Calculated properties

## WBr₅ + GeH₃ → WBr₄ + GeH₃Br (abstraction, gas phase)
ωB97X-D3(BJ) results
Hirshfeld charge on the W in the first product: 0.36 e
Ge-Br distance (new bond in the second product): 2.30 Å
Ge-Br Mayer bond order (new bond in the second product): 1.01
Hirshfeld charge on the Ge in the second product: 0.30 e